{"compound": "Zr2TiSnS8", "space_group": "P-3m1", "method": "r2SCAN+rVV10", "calculated minimum direct energy gap [eV]": 0.743}
{"compound": "C10H12N2O8S2", "space_group": "P-1", "system": "+1% isotropic strain within the (001) plane", "method": "r2SCANh", "calculated minimum direct energy gap [eV]": 4.775}